Calculated properties

MgO (magnesia) (Fm-3m), Fe at the Mg position (Fe_{Mg}), defect charge +1, electron spin 5/2, local symmetry close to Oh | DD-PBE0 on HSE06 geometries | spin population summed over all Fe atoms: 4.33 electrons | spin population summed over all Mg atoms: 0.01 electrons | spin population summed over all O atoms: 0.65 electrons
W substituting for Al at the Σ7 (321)[-111] symmetric tilt grain boundary in CsCl-type NiAl, one solute atom per 0.92 nm² | DFT-PBEsol (remark: not checked against measurements) | Rice-Wang change in cleavage work per impurity atom (negative when embrittling), impurity at its minimum-energy site on either cleaved surface: 0.10 eV
OH-terminated α-cristobalite SiO2(101) bearing 4.9 single Si–OH groups per square nanometer, Sb atom (in C6H18ClGaSbSi2; bonded to Ga and 2 Si) of the adsorbed product of the step O-GaCl2* + Sb(SiMe3)3 → O-GaCl(Sb(SiMe3)2)* + SiMe3Cl (earlier: GaCl3 monomer binds at O-H and loses Cl as HCl), adsorbed at a surface density of 0.61 × 10¹⁴ per cm² | HSE06 ΔSCF on r2SCAN+rVV10 geometries (remark: its lab check passed, but had no case like this; its calibration, in a metal, may not carry over; the product may have lower forms; less sure, as electrons probably drifted into a level that the hole pulls down) | Sb 3d5/2 BE (vs. E_vac of the adsorbate-free surface, one-point calibration to experiment): 533.38 eV
RuO4* → RuO3* + O* on Ru/Si-terminated CsCl-type RuSi(110) with 12.3 O/nm² preadsorbed, surface cell area 0.97 nm² | harmonic transition-state theory on rev-vdW-DF2 (remark: this method missed its lab check on clean surfaces' barriers; the layer has a lower arrangement that the search missed; the barrier may be too high, as the path starts above the reactants' lowest state; the surface itself rearranges; the layer rearranges into a higher form than its reference, and a lower one may exist; the search may have missed a lower arrangement of the layer; may include a further rebuilding of the surface; any barrier to entering the layer is left out; an earlier saddle may be higher; may be too fast, as any rise to the separated fragments isn't counted) | log10 of the reactive sticking coefficient at 300 °C, neglecting site blocking by the layer: 0.0
RuO2 (ruthenium(IV) oxide) (P42/mnm), V_Ru–C complex, C coordinated by 3 O, vacancy formation energy included, C from CH4 releasing H2, removed Ru referenced to elemental Ru | RPBE on rescaled r2SCAN geometries (remark: not checked against measurements; run without spin, though r2SCAN would give the crystal moments) | solution energy without ZPE correction: 2.79 eV | heat of solution with the ZPE correction calculated in r2SCAN: 2.33 eV
Al(C2H5)2I adsorbed on η2-CuAl(001) terminated by Al and Cu (axes b < c < a) | detailed balance with unit sticking on RPBE//rev-vdW-DF2 (remark: the same calculation in rev-vdW-DF2 missed its lab check on binding energies) | log10 of the thermal desorption rate constant k_des in s⁻¹ at 200 °C: 11.3 | log10 of the thermal desorption rate constant k_des in s⁻¹ at 300 °C: 12.5 | log10 of the thermal desorption rate constant k_des in s⁻¹ at 400 °C: 13.2
hfac⁻ formation by DEA to gaseous Ni(OH)(1,1,1,5,5,5-hexafluoropentane-2,4-dionato), with Ni(OH) as the neutral co-fragment, hfac: hexafluoroacetylacetonato | r2SCAN-D4//ωB97X-D3(BJ) (remark: not checked against measurements) | thermochemical reaction threshold ΔE(0 K): 0.59 eV
a-InGaZnO (In:Ga:Zn = 3:2:1), In atom (bonded to 5 O; to 6 O without the defect; 3.97 Å from the defect) at an O vacancy holding one H (charge +1; as H on metal; the missing O was bonded to 1 In, 1 Ga and 2 Zn; nearest metals In at 2.0 Å, Zn at 2.1 Å, Zn at 2.3 Å, Ga at 2.5 Å and In at 3.6 Å) | DFT-r2SCAN (remark: not checked against measurements; a learned potential made the glass; includes a lasting rearrangement of the glass; without the cell's charged background, about 0.2 eV higher per unit of positive charge; with the core hole its sign may differ) | initial-state In 1s binding energy relative to the average for indium in the defect-free film: 0.87 eV | In 1s binding energy shift in the initial-state approximation, relative to the same atom without the defect: 0.19 eV
(111)-oriented copper with 18.2 × 10¹⁴ sulfur atoms/cm² added to its bare surface, recoil ejection of S from the surface, topmost S, bonded to 3 Cu atoms of the slab, initial velocity along the outward normal, 0.66 nm² supercell, T = 0 K | r2SCAN molecular dynamics (remark: not checked against measurements) | estimated asymptotic outward kinetic energy of S for an initial recoil energy of 5.235 eV: 0.04 eV | estimated asymptotic outward kinetic energy of S for an initial recoil energy of 6.855 eV: 1.92 eV
amorphous oxide of Ga and Zn in the atomic ratio 1:1, Zn atom (bonded to 4 O; 3.75 Å from the defect) at an O vacancy holding one H (charge -1; as H on metal; the missing O was bonded to 1 Ga and 3 Zn; nearest metals Zn at 1.7 Å, Ga at 1.7 Å, Zn at 1.8 Å, Zn at 2.1 Å and Zn at 3.7 Å) | HSE06 on r2SCAN geometries (remark: such values missed their lab check; a learned potential made the glass; it may ionize in a larger cell; metals trap two of the electrons) | C_Q (e²qQ/h) of ⁶⁷Zn: 33.4 MHz
H-covered diamond(001)-2×1, reaction NH2(g) + H* → NH3(g) (abstraction by a radical) at a surface C atom, 1.01 nm² surface cell | HSE06-D3(BJ)//r2SCAN+rVV10 with a ωB97M-V cluster correction (remark: not checked against measurements) | adsorption energy before reaction (negative if bound): -0.12 eV | E(separated products) − E(separated reactants): -0.16 eV | reaction energy to the adsorbed product state, referenced to the separated reactants, before desorption: -0.37 eV | energy cost of desorbing the gaseous product from the surface: 0.21 eV
amorphous In-Ga-Zn oxide (In:Ga:Zn = 2:3:1), O atom (bonded to 1 In and 2 Ga at 1.83 to 2.18 Å) (the lower in coupling of 2 such), defect-free, quenched sample 7 | HSE06 on r2SCAN geometries (remark: such values missed their lab check; a learned potential made the glass) | ¹⁷O quadrupole coupling constant (C_Q): 3.21 MHz
monoclinic hafnia (P21/c), defect pair of Ta at the Hf position and Ca at the Hf position (Ta_{Hf}–Ca_{Hf}), charge 0, spin 1/2, about C1 symmetry, nucleus: O with 1 O at 2.12 Å and 4 Hf at 2.21 to 2.36 Å, 2.12 Å from the atom with the most spin | DD-PBE0 on HSE06 geometries (remark: this charge is never the stable one) | isotropic hyperfine parameter a for ¹⁷O: -68.3 MHz | ¹⁷O dipolar hyperfine coupling T (A∥ = a_iso + 2T): -60.3 MHz | ¹⁷O NQCC: -5.77 MHz | Voronoi spin population of the atom: 0.368 electrons
NiSi2 (nickel disilicide) (Fm-3m), vacancy-mediated Na diffusion, replacing silicon, with a silicon-site vacancy as its partner | RPBE on r2SCAN geometries (remark: the same calculation in r2SCAN missed its lab check) | diffusion activation energy at constant vacancy concentration: 1.22 eV
Si(100)-(2×1), with one NH2 and one H on each dimer, and every NH2 on the same side of the row, etch step (*Si)2(*SiH)Si(NH2) + H2O(g) → (*Si)2Si(NH2)(OH) + *SiH2 (H2O breaking the Si-Si dimer bond), 1.18 nm² cell | HSE06-D3(BJ)//r2SCAN+rVV10 (remark: not checked against measurements) | reactant adsorption energy (negative if bound): -0.52 eV | energy of the product state with respect to the non-interacting reactants: -0.90 eV
amorphous Ga2O3 (a-Ga2O3), Ga atom (bonded to 5 O; to 4 O without the defect; 2.55 Å from the defect) at interstitial H (charge -1; as a hydroxyl; nearest metals Ga at 2.4 Å, Ga at 2.5 Å, Ga at 2.8 Å, Ga at 3.0 Å and Ga at 3.0 Å) | DFT-r2SCAN (remark: not checked against measurements; a learned potential made the glass; metals trap two of the electrons; includes a lasting rearrangement of the glass; without the cell's charged background, about 0.2 eV higher per unit of positive charge; with the core hole its sign may differ) | initial-state Ga 1s binding energy relative to the average for gallium in the defect-free film: -0.06 eV | Ga 1s binding energy shift in the initial-state approximation, relative to the same atom without the defect: -0.22 eV
the gas-phase dissociative electron attachment e⁻ + Pt(CO)2(NCMe) → Pt(CO)2⁻ + MeCN, NCMe: acetonitrile | CCSD(T)//ωB97X-D3(BJ) (remark: not checked against measurements) | thermochemical reaction threshold ΔE(0 K): -0.52 eV
non-crystalline GeO2, reaction Ge-O + HBr → Ge-Br + H-O of one molecule with one Ge-O bond, attack at the Ge of one GeO4 unit, 1.74 Å bond picked for low final-state energy, leaving O shared by 2 Ge with a bridging angle of 136° | r2SCAN+rVV10 (remark: a learned potential made the glass) | ZPE correction to the energy of the unreacted molecule next to the bond (relative to the free gas and bare glass): 0.04 eV
non-crystalline GeS2, one Ne atom, most stable site in a single supercell, center 3.36 Å from the nearest unperturbed host atom, shortest guest–host distance d(Ne–Ge) = 3.40 Å, static | r2SCAN+rVV10 (remark: a learned potential made the glass) | Ne Bader charge: -0.03 e | maximum atomic displacement of the glass: 0.07 angstrom | E_strain (glass): 0.00 eV
LaF3 (0001), ligand transfer F* + HI → I* + HF, which hands I to a top La atom (originally bonded to 9 F), 1.33 nm² surface cell | ωB97M-V//r2SCAN+rVV10 (remark: r2SCAN+rVV10 missed its lab check on barriers; a higher saddle may lie on the way; a lower path may exist; a more strongly bound state lies off this path; other bonds change too; the saddle may be that of another motion) | highest overall barrier between any state and a later state, with the desorption step counted: 0.49 eV
shorted metal-ferroelectric-metal structure of Pca2_1 HfO2(111) with Ru(0001) as top and bottom electrodes, 6 cation planes thick, hcp Ru strained to fit the film, abrupt single-domain model, polarization counted from cubic fluorite, with 1/2 O removed and 1/2 F added for each outermost cation at its top interface, polarized toward the top interface, planes counted from the interface that the polarization points away from | r2SCAN+rVV10 (remark: not checked against measurements) | layer-averaged cation Bader charge (cation layer 1): 2.57 e | layer-averaged cation Bader charge (cation layer 2): 2.66 e | layer-averaged cation Bader charge (cation layer 3): 2.66 e | layer-averaged cation Bader charge (cation layer 4): 2.66 e | layer-averaged cation Bader charge (cation layer 5): 2.66 e | layer-averaged cation Bader charge (cation layer 6): 2.45 e
an O vacancy in amorphous In-Ti oxide (In:Ti = 5:1), mean over sites | r2SCAN + transition-state theory (remark: a learned potential made the glass; not checked against measurements; leaves out hops that are too fast for the theory, which lowers the mean) | log10 vacancy hopping rate [s⁻¹], lowest-Ea jump, charge +2, 400 °C: 8.6
HfB2 (hafnium diboride) (P6/mmm), F at an interstitial site (F_{i}), F2 partial pressure of 1 bar, provided no compound precipitates | DFT-r2SCAN (remark: not checked against measurements) | log10 of the fluorine solubility (atoms per host atom) at 100 °C: -47.2 | log10 of the fluorine solubility (atoms per host atom) at 400 °C: -28.3 | log10 of the fluorine solubility (atoms per host atom) at 800 °C: -19.6
clean InP(110), Si atom (in Cl5Si2; bonded to 2 Cl and Si, and to P of the surface) of reacted Si2Cl6 (split into Cl5Si2 (on P) and Cl (on In)), adsorbed at a surface density of 0.68 × 10¹⁴ per cm² | HSE06 ΔSCF on r2SCAN+rVV10 geometries (remark: its lab check passed, but had no case like this; other products may be lower) | Si 2p3/2 BE (vs. E_vac of the adsorbate-free surface, one-point calibration to experiment): 107.17 eV
baddeleyite (zirconium dioxide), defect pair of an O self-interstitial and Cl at the O position (O_{i}–Cl_{O}), charge -2, spin 1/2, on the O site with 3 Zr at a mean 2.09 Å, about C1 symmetry, nucleus: O with 3 Zr at 2.10 to 2.19 Å and 1 O at 2.37 Å, part of the defect, 3.4 Å from the atom with the most spin | DFT-HSE06 | isotropic hyperfine parameter a for ¹⁷O: -3.29 MHz | ¹⁷O dipolar hyperfine coupling T (A∥ = a_iso + 2T): -0.88 MHz | ¹⁷O NQCC: -1.78 MHz | asymmetry of the EFG tensor: 0.36 | Voronoi spin population of the atom: 0.009 electrons | local p-channel spin population (PAW-sphere projection): 0.003 electrons
V_O with SH added, near the amorphous SiO2/amorphous InGaZnO4 interface, z = 0.8 Å into amorphous InGaZnO4, with z = 0 at interface 1 | TASK (remark: one site in one model; a metastable level in HSE06; the glass itself may hold the carrier; the passivant doesn't stay bonded at the defect; includes a wider rearrangement of the stack; the same calculation in HSE06 missed its lab check) | Et − Ev (+2/+1), a-InGaZnO4: 0.20 eV
reaction of adsorbed WCl5 with adsorbed Si(CH3)3 to form adsorbed WCl4 and SiCl(CH3)3 on W(110) | rev-vdW-DF2 (remark: this method puts whole depositions too far uphill) | reaction energy with each species adsorbed separately: 0.65 eV
vanadium in place of an tantalum atom in amorphous Ta39Al14N47, mean value over the sites sampled | RPBE on r2SCAN geometries (remark: not checked against measurements; a learned potential made the glass; sites were chosen for an easy hop of the host's atom) | dopant–vacancy pair binding energy, adjacent Ta vacancy, positive if attractive: -0.31 eV | vacancy exchange barrier with a neighboring Ta vacancy: 0.82 eV | difference in vacancy-mediated diffusion activation energy from Ta self-diffusion, taken as barrier difference less vacancy binding energy: -0.30 eV
rutile stannic oxide, Ca at the Sn position (Ca_{Sn}), total spin moment of 2 μB in the 0 charge state and 1 μB in the -1 charge state | DFT-r2SCAN (remark: the spin is unsure; a lower electronic state was found; such barriers missed their lab check, and real ones can be far lower) | classical thermal barrier for electron capture from the 1D configuration-coordinate model, starting charge state 0: 1.03 eV | activation barrier for capture of an electron at charge 0, Marcus model: 1.37 eV | hole capture barrier Eb (classical, CCD, initial charge state q = -1): 0.06 eV | activation barrier for capture of a hole at charge -1, Marcus model: 0.06 eV
Si42C10O64 model of amorphous silicon oxycarbide containing 9 at.% carbon and no hydrogen, reaction Si-C + HBr → Si-Br + H-C of one molecule with one Si-C bond, at one 1.97 Å Si–C bond selected for a low transition-state energy, attacked Si coordinated by 2 O and 2 C, leaving C by 4 Si at 84°, 104° and 129° to that bond | PBE0-D3(BJ) on r2SCAN+rVV10 geometries (remark: the glass is a bond-switching model) | calculated gamma-point energy gap of the simulation cell before exposure to the molecule: 6.84 eV | calculated Γ-point electronic gap of the cell in the initial state (molecule in place, not yet reacted): 6.79 eV | calculated electronic gap of the cell at k = 0 in the transition state (TS): 5.16 eV | calculated Eg (supercell, Γ, product state): 6.05 eV
theta-aluminum oxide, N at the O position (N_{O}), O site type: 3 × Al at mean 1.83 Å, spin polarization 0 μB at q = +3 and 1 μB at q = +2 | DFT-HSE06 (remark: it has rearranged away from the named sites; the same atoms are lower as another defect) | offset ΔQ of the potential energy curve minima for charge states +3 and +2: 4.65 amu^½ Å | maximum atomic displacement between charge states +3 and +2: 0.68 angstrom
4H-SiC (P63mc), P on C's site next to a vacancy of C, on the hexagonal site of C and the quasi-cubic site of C, net spin 0 μB at charge +1 and 1 μB at charge 0 | DFT-r2SCAN (remark: one charge is never the lowest (negative U); such barriers missed their lab check, and real ones can be far lower) | activation barrier for capture of an electron at charge +1, Marcus model: 0.02 eV | activation barrier for capture of a hole at charge 0, Marcus model: 0.65 eV